DFT results

## Mg2VN3 (Pna21, orthorhombic), temperature: 300, grain: 20
r2SCAN results
lattice thermal conductivity along c at 300 K by the Boltzmann equation in r2SCAN: 36.87 W/(m K)

## RuP2S2 (Cmce, orthorhombic), temperature: 300
Boltzmann equation in PET-MAD, on a structure that the potential relaxed and DFT didn't results
share of the lattice thermal conductivity that is tunnelling between modes at 300 K by the Boltzmann equation in a learned potential: 1 %
share of the heat-carrying phonons' scattering that is by four-phonon collisions at 300 K by the Boltzmann equation in a learned potential: 2 %
free path beyond which half of the heat is carried at 300 K by the Boltzmann equation in a learned potential: 75.5 nm

## SrPt2As2 (P4/nmm)
r2SCAN+rVV10 results
highest vibration at Γ, without the longitudinal shift: 214 cm⁻¹
lowest optical vibration: -56 cm⁻¹

## La2Lu3Pd2Ag2 (I4/mmm, tetragonal), element: La
PBEsol, harmonic results
root-mean-square displacement of La along one axis at 298 K by PBEsol: 0.143 Å